Computed values

Q: What does r²SCAN give for ordered V₃Sn₀.₅Ge₀.₅ [Pm3̄]?
A: The electronic density of states near the Fermi level (within about 0.4 eV) is 1.249 states/eV per atom, the maximum zone-centre vibrational frequency of the computational cell is 277.9 cm-1 and the alloy formation enthalpy from the Pm3̄n parent compounds V₃Sn and V₃Ge is 20.76 meV atom⁻¹.

Q: What does HSE06 give for HfTiCN [R3m]?
A: The average volume per atom is 10.9 Å³ per atom.

Task: estimate the PBEsol result for SnSi₅C₆ [Pmm2] (remark: doubtful).
Answer: one-third of the trace of the high-frequency dielectric tensor 7.623, lattice thermal conductivity at room temperature, averaged over x, y and z 134.2 W/(m·K), lattice thermal conductivity (κ_xx + κ_yy + κ_zz)/3 at room temperature with one isotope per element 157.6 W/(m·K) and long-wavelength refractive index n_∞ averaged over polarisation directions 2.761

Task: estimate the PBEsol result for TiFe₃CoAu [R3m] (remark: doubtful).
Answer: electronic density of states near the Fermi level (within about 0.4 eV) 0.902 states/eV per atom, spin polarization near the Fermi level -27.23 %, G_H 102.4 GPa, VRH-averaged elastic modulus E 262.3 GPa, maximum zone-centre vibrational frequency of the computational cell 361.7 cm-1 and max. atomic spin moment m_s 1.975 Bohr magnetons